Computed values

Formula, Space group, Functional, Calculated band gap [eV]
In3AuP2Te2, P-4m2, HSE06, 0.17